compound & system & method & remark & result \\
\hline
ferroelectric t-BaTiO$_3$(001) (P4mm) between (001)-oriented platinum plates with no voltage across them & 17 cation planes thick, ending in TiO2, fcc Pt strained to fit the film, abrupt single-domain model, with Nb in place of all the outermost cations at its top interface, polarized toward the top interface, reached by spontaneous reversal from the opposite polarity & r2SCAN+rVV10 & not checked against measurements & out-of-plane zero-field polarization of the structure in the film's middle 36.3 μC/cm²; electric displacement field in the film's middle 36.8 μC/cm²; out-of-plane strain in the film's middle (relative to the bulk at the same in-plane lattice) 0.2 %; mean out-of-plane polar cation-anion offset in the bulk 0.14 Å \\
shorted MIM capacitor with a wurtzite Al$_{0.67}$Sc$_{0.33}$N(0001) dielectric and Pt(111) electrodes & t = 8 cation planes, chain-ordered alloy with zigzag chains of the less abundant cation, fcc Pt lattice-matched to the film by strain, abrupt single-domain model, 1 ML Ti replacing the outermost electrode plane at the top interface, P away from the top interface & r2SCAN+rVV10 & not checked against measurements; an electrode reconstructed & out-of-plane zero-field polarization of the structure in the film's middle (counted from the layered hexagonal structure) 114.7 μC/cm²; electric displacement field in the film's middle 119.6 μC/cm²; out-of-plane strain in the film's middle (relative to the bulk at the same in-plane lattice) 1.0 % \\